r2SCAN+rVV10 predicts that the reaction GeCl2(g) + Cl* → GeCl3* (insertion in a surface bond) at a surface Ge atom next to Si on chlorine-terminated Si(001)-2×1 surface (2.36 nm² cell) (remark: not checked against measurements) has an E(TS) − E(adsorbed reactants) of 0.61 eV, a transition-state energy relative to the separated reactants of 0.22 eV, an E_a,rev of 0.98 eV and an overall reaction barrier, taken as the largest uphill energy difference from any earlier to any later state of 0.61 eV. RPBE gives N trapped at a vacancy in Co (space group P63/mmc) (ferromagnetic, N next to 5 Co) a smallest ħω of the three localized N modes in a rigid host lattice of 47 meV, a second-lowest of the three local vibrational mode energies of N (host atoms fixed) of 72 meV and a highest vibrational mode energy ħω of N (host atoms fixed) of 73 meV. PBEsol ΔSCF on r2SCAN+rVV10 geometries gives a C atom (bonded to O and Co, and to 3 Mo of the surface; one of 2 alike) of intact adsorbed CoCp(CO)2 on Mo(110), with half a layer of O in threefold hollows (2×1) (coverage 0.89 per nm²) (remark: not checked against measurements) a shift in carbon 1s binding energy from that of carbon bonded to oxygen and cobalt in dicarbonyl(cyclopentadienyl)cobalt vapour, once the work function of the surface without the adsorbate is added of -2.64 eV. RPBE//rev-vdW-DF2 gives the dissociation of adsorbed Si3H8 into adsorbed SiH3SiHSiH3 and H on Ni/Si-terminated NiSi(111) at a preadsorbed Si coverage of 2.6 nm⁻² (1.16 nm² cell) (remark: the reactant is unbound in this method, so this means little) an activation energy (E_a) relative to the adsorbed reactant state of 0.56 eV.